formula, system, theory, remark, result
"ZrO2:Sc (Pca2₁, 6.25% cation-site substitution, 1.56% of O sites vacant for charge balance)", "biaxially strained (-2%) (111) film, single Zr30Sc2O63 SQS, coherent polarization reversal by exchange of the polar and nonpolar spacer layers", r2SCAN, not checked against measurements, "switching barrier 35.9 meV per formula unit; energy of the reversed state relative to the start, with the dopants left in place 17.9 meV per formula unit; spontaneous polarization (half the charge switched along c) 52.6 μC/cm²"
6.25 cat% La-doped polar orthorhombic HfO2 (Pca21) with charge-compensating vacancies on 1.56% of the oxygen sites and dopants sequentially filling neighboring cation layers perpendicular to the c axis, "unstressed, Hf30La2O63 simulation cell, uniform polarization switching through a tetragonal intermediate structure", HSE06 on r²SCAN+rVV10 geometries, not checked against measurements; the tetragonal structure is distorted, switching barrier 61.5 meV per formula unit
wurtzite ZnO with 50% Mg on the cation sublattice, "(0001) film, -1% biaxial strain, one Zn24Mg24O48 SQS, lowest-barrier unconstrained switching path found, 48 f.u.", HSE06 on r²SCAN+rVV10 geometries, not checked against measurements, switching barrier 53.2 meV per formula unit
polar Pca2₁ phase of HfO2 with 3.12 cat.% Ti, "σ = 0, one Hf31TiO64 SQS supercell, coherent polarization reversal with polar/spacer layer exchange", HSE06 on r²SCAN+rVV10 geometries, "not checked against measurements; may be too low, as this method's own top may lie elsewhere", switching barrier 37.7 meV per formula unit